DFT results

DFT-PBEsol run on CaSb2 (Cmcm) finished: lattice parameter a = 4.581 Å, b = 16.66 Å, unit-cell edge length c = 4.269 Å